At the harmonic transition-state theory on rev-vdW-DF2 level, adsorbed MoF6 + adsorbed H → adsorbed MoF5 + adsorbed HF on Si-terminated Mo5Si3(110) (remark: this method missed its lab check on barriers; a much lower path may exist; DFT didn't follow the whole path) shows a log10 of the forward rate constant in s⁻¹ (200 °C, per site at unit coverages) of -4.5, a log10 of the forward rate constant in s⁻¹ (300 °C, per site at unit coverages) of -1.5, a log10 of the forward rate constant in s⁻¹ (400 °C, per site at unit coverages) of 0.6 and a log10 of the backward rate constant in s⁻¹ (300 °C, per site at unit coverages) of -0.7.
At the harmonic transition-state theory on r2SCAN+rVV10//rev-vdW-DF2 level, the reaction Cu(hfac)(vtms)* → Cu(hfac)* + vtms* on Al-terminated θ-CuAl2(001) (hfac: hexafluoroacetylacetonate, vtms: vinyltrimethylsilane, SiC5H12) (remark: the same calculation in rev-vdW-DF2 missed its lab check on barriers; it probably has a faster way to split; only an estimate, as no saddle converged) shows a log10 of the forward rate constant in s⁻¹ (200 °C) of 2.7, a log10 of the forward rate constant in s⁻¹ (300 °C) of 4.7, a log10 of the forward rate constant in s⁻¹ (400 °C) of 6.1, a log10 of the backward rate constant in s⁻¹ (300 °C, per site at unit coverages) of -5.8 and a log10 of the reaction probability per collision from the gas (300 °C) of 0.0.
According to harmonic transition-state theory on rev-vdW-DF2, the reaction SiClF2* → SiF2* + Cl* on Si-terminated NbSi2(10-12) (remark: this method missed its lab check on barriers) has a log10 of the forward rate constant in s⁻¹ (200 °C) of 10.9, a log10 of the forward rate constant in s⁻¹ (300 °C) of 11.2, a log10 of the forward rate constant in s⁻¹ (400 °C) of 11.4 and a log10 of the backward rate constant in s⁻¹ (300 °C, per site at unit coverages) of 8.5.
According to harmonic transition-state theory on rev-vdW-DF2, H2O2(ads) → OOH(ads) + H(ads) on the Ir(111) surface (remark: this method missed its lab check on barriers; further bonds break past the saddle) has a log10 of the forward rate constant in s⁻¹ (200 °C) of 8.3, a log10 of the forward rate constant in s⁻¹ (300 °C) of 9.1, a log10 of the forward rate constant in s⁻¹ (400 °C) of 9.6, a log10 of the backward rate constant in s⁻¹ (300 °C, per site at unit coverages) of 7.6 and a log10 of the reaction probability per collision from the gas (300 °C) of -1.1.
At the harmonic transition-state theory on RPBE//rev-vdW-DF2 level, BNB(ads) → BN(ads) + B(ads) on the Mo(110) surface shows a log10 of the forward rate constant in s⁻¹ (200 °C) of 0.3, a log10 of the forward rate constant in s⁻¹ (300 °C) of 2.5, a log10 of the forward rate constant in s⁻¹ (400 °C) of 4.0 and a log10 of the backward rate constant in s⁻¹ (300 °C, per site at unit coverages) of 3.4.
According to harmonic transition-state theory on RPBE//rev-vdW-DF2, dissociation of adsorbed CH3CHCH into CH3CCH* and H* on Al-terminated Al3Ti(110) has a log10 of the forward rate constant in s⁻¹ (200 °C) of 4.0, a log10 of the forward rate constant in s⁻¹ (300 °C) of 5.5, a log10 of the forward rate constant in s⁻¹ (400 °C) of 6.5 and a log10 of the backward rate constant in s⁻¹ (300 °C, per site at unit coverages) of 7.6.
According to harmonic transition-state theory on rev-vdW-DF2, OOH(ads) → O2(ads) + H(ads) on the Rh(111) surface (remark: this method missed its lab check on barriers; a bond is so stretched that an adsorbate may be little more than its pieces; the barrier may be far too high, as the path may not begin at the reactant's lowest pose; only an estimate, as no saddle converged) has a log10 of the forward rate constant in s⁻¹ (200 °C) of 8.6, a log10 of the forward rate constant in s⁻¹ (300 °C) of 9.0 and a log10 of the forward rate constant in s⁻¹ (400 °C) of 9.3.
According to harmonic transition-state theory on optB88-vdW//rev-vdW-DF2, CH3CH(CH3)NC(CH3)(O)NC(CH3)CH3* dissociation into CH3CH(CH3)NC(CH3)O* and CH3C(CH3)N* on Co(0001) (remark: the same calculation in rev-vdW-DF2 missed its lab check on barriers) has a log10 of the forward rate constant in s⁻¹ (200 °C) of 10.0, a log10 of the forward rate constant in s⁻¹ (300 °C) of 10.3, a log10 of the forward rate constant in s⁻¹ (400 °C) of 10.5 and a log10 of the backward rate constant in s⁻¹ (300 °C, per site at unit coverages) of -7.1.
According to harmonic transition-state theory on RPBE//rev-vdW-DF2, dissociation of adsorbed CH3N into CH2N* and H* on Si-terminated Mo3Si(110) has a log10 of the forward rate constant in s⁻¹ (200 °C) of 3.2, a log10 of the forward rate constant in s⁻¹ (300 °C) of 4.9, a log10 of the forward rate constant in s⁻¹ (400 °C) of 6.0 and a log10 of the backward rate constant in s⁻¹ (300 °C, per site at unit coverages) of 10.5.
According to harmonic transition-state theory on rev-vdW-DF2, the reaction Al(C2H5)2Cl* → Al(C2H5)2* + Cl* on Al-terminated RuAl(100) (remark: this method missed its lab check on barriers; the saddle has no imaginary mode on a rigid slab) has a log10 of the forward rate constant in s⁻¹ (200 °C) of 7.6, a log10 of the forward rate constant in s⁻¹ (300 °C) of 8.6, a log10 of the forward rate constant in s⁻¹ (400 °C) of 9.3, a log10 of the backward rate constant in s⁻¹ (300 °C, per site at unit coverages) of 12.2 and a log10 of the reaction probability per collision from the gas (300 °C) of 0.0.
According to harmonic transition-state theory on rev-vdW-DF2, Co(CO)4* → Co(CO)3* + CO* on Al/Co-terminated CoAl(110) (remark: this method missed its lab check on barriers; it probably has a faster way to split; no saddle, as the path falls straight to the products) has a log10 of the forward rate constant in s⁻¹ (200 °C) of 11.3, a log10 of the forward rate constant in s⁻¹ (300 °C) of 11.5, a log10 of the forward rate constant in s⁻¹ (400 °C) of 11.6, a log10 of the backward rate constant in s⁻¹ (300 °C, per site at unit coverages) of 3.7 and a log10 of the reaction probability per collision from the gas (300 °C) of 0.0.
At the harmonic transition-state theory on optB88-vdW//rev-vdW-DF2 level, loss of one I atom from adsorbed SiCl3I to the surface, forming SiCl3* and I*, on Si-terminated WSi2(112) in the tetragonal phase (remark: the same calculation in rev-vdW-DF2 missed its lab check on barriers) shows a log10 of the forward rate constant in s⁻¹ (200 °C) of 9.1, a log10 of the forward rate constant in s⁻¹ (300 °C) of 9.7, a log10 of the forward rate constant in s⁻¹ (400 °C) of 10.1, a log10 of the backward rate constant in s⁻¹ (300 °C, per site at unit coverages) of -4.9 and a log10 of the reaction probability per collision from the gas (300 °C) of -1.9.
At the harmonic transition-state theory on r2SCAN+rVV10//rev-vdW-DF2 level, bond scission in Ta(NH3)F5* to give TaF5* and NH3* on the N-terminated ε-TaN(10-11) slab (remark: the same calculation in rev-vdW-DF2 missed its lab check on barriers; the barrier may be far too high, as the path may not begin at the reactant's lowest pose) shows a log10 of the forward rate constant in s⁻¹ (200 °C) of -0.8, a log10 of the forward rate constant in s⁻¹ (300 °C) of 1.8, a log10 of the forward rate constant in s⁻¹ (400 °C) of 3.7 and a log10 of the backward rate constant in s⁻¹ (300 °C, per site at unit coverages) of -3.4.
According to harmonic transition-state theory on r2SCAN+rVV10//rev-vdW-DF2, H2* + Br* → HBr* + H* on an Si-terminated tetragonal-phase MoSi2(112) slab (remark: the same calculation in rev-vdW-DF2 missed its lab check on barriers) has a log10 of the forward rate constant in s⁻¹ (200 °C, per site at unit coverages) of -0.5, a log10 of the forward rate constant in s⁻¹ (300 °C, per site at unit coverages) of 1.2, a log10 of the forward rate constant in s⁻¹ (400 °C, per site at unit coverages) of 2.3 and a log10 of the backward rate constant in s⁻¹ (300 °C, per site at unit coverages) of 10.5.
According to harmonic transition-state theory on rev-vdW-DF2, dissociation of adsorbed H2O into OH* and H* on Si-terminated CoSi2(111) (remark: this method missed its lab check on barriers) has a log10 of the forward rate constant in s⁻¹ (200 °C) of 10.0, a log10 of the forward rate constant in s⁻¹ (300 °C) of 10.4, a log10 of the forward rate constant in s⁻¹ (400 °C) of 10.6, a log10 of the backward rate constant in s⁻¹ (300 °C, per site at unit coverages) of 3.5 and a log10 of the reaction probability per collision from the gas (300 °C) of -2.1.
At the harmonic transition-state theory on optB88-vdW//rev-vdW-DF2 level, the reaction TiI4* + H* → TiI3* + HI* on Si-terminated TiSi(210) (axes b < c < a) (remark: the same calculation in rev-vdW-DF2 missed its lab check on barriers; probably too high; no saddle, and the path may rise further) shows a log10 of the forward rate constant in s⁻¹ (200 °C, per site at unit coverages) of -5.8, a log10 of the forward rate constant in s⁻¹ (300 °C, per site at unit coverages) of -2.3, a log10 of the forward rate constant in s⁻¹ (400 °C, per site at unit coverages) of 0.2 and a log10 of the backward rate constant in s⁻¹ (300 °C, per site at unit coverages) of 5.3.
At the harmonic transition-state theory on r2SCAN+rVV10//rev-vdW-DF2 level, the reaction chd* → cyclo[CH2CHCHCHCHCH]* + H* on Mo/N-terminated β-Mo2N(001) (chd: 1,3-cyclohexadiene) (remark: the same calculation in rev-vdW-DF2 missed its lab check on barriers) shows a log10 of the forward rate constant in s⁻¹ (200 °C) of 8.0, a log10 of the forward rate constant in s⁻¹ (300 °C) of 9.0, a log10 of the forward rate constant in s⁻¹ (400 °C) of 9.7, a log10 of the backward rate constant in s⁻¹ (300 °C, per site at unit coverages) of 4.7 and a log10 of the reaction probability per collision from the gas (300 °C) of 0.0.
According to harmonic transition-state theory on rev-vdW-DF2, the surface reaction Al(CH3CH(CH2)CH3)3Cl(ads) → Al(CH3CH(CH2)CH3)3(ads) + Cl(ads) on IrAl(110) with mixed Al/Ir termination (remark: this method missed its lab check on barriers; a bond is so stretched that an adsorbate may be little more than its pieces; the barrier may be far too high, as the path may not begin at the reactant's lowest pose; only an estimate, as no saddle converged) has a log10 of the forward rate constant in s⁻¹ (200 °C) of 5.6, a log10 of the forward rate constant in s⁻¹ (300 °C) of 6.7 and a log10 of the forward rate constant in s⁻¹ (400 °C) of 7.4.
At the harmonic transition-state theory on optB88-vdW//rev-vdW-DF2 level, the reaction AlH2(acac)* → AlH(acac)* + H* on Al/Rh-terminated RhAl(110) (acac: acetylacetonate) (remark: the same calculation in rev-vdW-DF2 missed its lab check on barriers) shows a log10 of the forward rate constant in s⁻¹ (200 °C) of 13.0, a log10 of the forward rate constant in s⁻¹ (300 °C) of 13.0, a log10 of the forward rate constant in s⁻¹ (400 °C) of 13.0, a log10 of the backward rate constant in s⁻¹ (300 °C, per site at unit coverages) of 12.6 and a log10 of the reaction probability per collision from the gas (300 °C) of 0.0.
At the harmonic transition-state theory on optB88-vdW//rev-vdW-DF2 level, TiH(NH2)Cl* → TiHCl* + NH2* on N/Ti-terminated TiN(100) (remark: the same calculation in rev-vdW-DF2 missed its lab check on barriers) shows a log10 of the forward rate constant in s⁻¹ (200 °C) of -3.6, a log10 of the forward rate constant in s⁻¹ (300 °C) of -0.7, a log10 of the forward rate constant in s⁻¹ (400 °C) of 1.3 and a log10 of the backward rate constant in s⁻¹ (300 °C, per site at unit coverages) of 10.7.
At the harmonic transition-state theory on RPBE//rev-vdW-DF2 level, SiF3(a) → SiF2(a) + F(a) on CoSi(100)-Co/Si shows a log10 of the forward rate constant in s⁻¹ (200 °C) of 4.1, a log10 of the forward rate constant in s⁻¹ (300 °C) of 5.6, a log10 of the forward rate constant in s⁻¹ (400 °C) of 6.6 and a log10 of the backward rate constant in s⁻¹ (300 °C, per site at unit coverages) of 9.6.
According to harmonic transition-state theory on RPBE//rev-vdW-DF2, the reaction Zr(N(CH3)2)(Cp)* → Zr(N(CH3)2)* + (Cp)* on Si-terminated ZrSi2(021) (axes c < a < b) (remark: the barrier may be too low, as DFT didn't follow the whole path; a much lower path may exist) has a log10 of the forward rate constant in s⁻¹ (200 °C) of 0.8, a log10 of the forward rate constant in s⁻¹ (300 °C) of 3.2, a log10 of the forward rate constant in s⁻¹ (400 °C) of 4.9 and a log10 of the backward rate constant in s⁻¹ (300 °C, per site at unit coverages) of 7.1.
At the harmonic transition-state theory on RPBE//rev-vdW-DF2 level, the reaction Al(acac)(CH3)* → Al(CH3)* + acac* on Ru(0001) (acac: acetylacetonate) shows a log10 of the forward rate constant in s⁻¹ (200 °C) of 1.9, a log10 of the forward rate constant in s⁻¹ (300 °C) of 4.0, a log10 of the forward rate constant in s⁻¹ (400 °C) of 5.4 and a log10 of the backward rate constant in s⁻¹ (300 °C, per site at unit coverages) of 9.6.
At the harmonic transition-state theory on optB88-vdW//rev-vdW-DF2 level, the reaction SiH4* → SiH3* + H* on Ni/Si-terminated NiSi(111) precovered with 1.3 (Cp) per nm² (surface cell area 1.54 nm²) (remark: the same calculation in rev-vdW-DF2 missed its lab check on clean surfaces' barriers; an adsorbed state may be short-lived; the barrier may be too low, as DFT didn't follow the whole path) shows a log10 of the forward rate constant in s⁻¹ (200 °C) of 8.6, a log10 of the forward rate constant in s⁻¹ (300 °C) of 8.9 and a log10 of the forward rate constant in s⁻¹ (400 °C) of 9.2.
At the harmonic transition-state theory on optB88-vdW//rev-vdW-DF2 level, the reaction WO(Cp)* → W(Cp)* + O* on W(110) (remark: the same calculation in rev-vdW-DF2 missed its lab check on barriers; the barrier may be too low, as DFT didn't follow the whole path) shows a log10 of the forward rate constant in s⁻¹ (200 °C) of 4.4, a log10 of the forward rate constant in s⁻¹ (300 °C) of 5.9, a log10 of the forward rate constant in s⁻¹ (400 °C) of 7.0 and a log10 of the backward rate constant in s⁻¹ (300 °C, per site at unit coverages) of 4.3.
At the harmonic transition-state theory on optB88-vdW//rev-vdW-DF2 level, the reaction CH2CHCH* + O* → CH2CCH* + OH* on Cu(111) (remark: the same calculation in rev-vdW-DF2 missed its lab check on barriers) shows a log10 of the forward rate constant in s⁻¹ (200 °C, per site at unit coverages) of 3.3, a log10 of the forward rate constant in s⁻¹ (300 °C, per site at unit coverages) of 5.1, a log10 of the forward rate constant in s⁻¹ (400 °C, per site at unit coverages) of 6.4 and a log10 of the backward rate constant in s⁻¹ (300 °C, per site at unit coverages) of 2.3.
At the harmonic transition-state theory on r2SCAN+rVV10//rev-vdW-DF2 level, the reaction CCHCHCHCCHC* → CCHCHCHC* + CHC* on Ni(111) (remark: the same calculation in rev-vdW-DF2 missed its lab check on barriers) shows a log10 of the forward rate constant in s⁻¹ (200 °C) of 3.4, a log10 of the forward rate constant in s⁻¹ (300 °C) of 5.2, a log10 of the forward rate constant in s⁻¹ (400 °C) of 6.5 and a log10 of the backward rate constant in s⁻¹ (300 °C, per site at unit coverages) of 3.1.
According to harmonic transition-state theory on optB88-vdW//rev-vdW-DF2, the dissociation of adsorbed SiF3CH3 into adsorbed SiF2CH3 and adsorbed F on the Ru/Si-terminated (110) surface of CsCl-type RuSi (remark: the same calculation in rev-vdW-DF2 missed its lab check on barriers) has a log10 of the forward rate constant in s⁻¹ (200 °C) of 0.1, a log10 of the forward rate constant in s⁻¹ (300 °C) of 2.1, a log10 of the forward rate constant in s⁻¹ (400 °C) of 3.6, a log10 of the backward rate constant in s⁻¹ (300 °C, per site at unit coverages) of 2.0 and a log10 of the reaction probability per collision from the gas (300 °C) of -10.3.
At the harmonic transition-state theory on r2SCAN+rVV10//rev-vdW-DF2 level, the reaction SiBr3CH3* → SiBr2CH3* + Br* on Si-terminated TaSi2(10-12) (remark: the same calculation in rev-vdW-DF2 missed its lab check on barriers) shows a log10 of the forward rate constant in s⁻¹ (200 °C) of 7.2, a log10 of the forward rate constant in s⁻¹ (300 °C) of 8.1, a log10 of the forward rate constant in s⁻¹ (400 °C) of 8.7, a log10 of the backward rate constant in s⁻¹ (300 °C, per site at unit coverages) of -1.7 and a log10 of the reaction probability per collision from the gas (300 °C) of -4.6.
According to harmonic transition-state theory on r2SCAN+rVV10//rev-vdW-DF2, the reaction HBr* → Br* + H* on Al-terminated γ-TiAl(110) (remark: the same calculation in rev-vdW-DF2 missed its lab check on barriers; the slab's lower magnetic state isn't used) has a log10 of the forward rate constant in s⁻¹ (200 °C) of 12.1, a log10 of the forward rate constant in s⁻¹ (300 °C) of 12.1, a log10 of the forward rate constant in s⁻¹ (400 °C) of 12.0, a log10 of the backward rate constant in s⁻¹ (300 °C, per site at unit coverages) of -2.9 and a log10 of the reaction probability per collision from the gas (300 °C) of -0.3.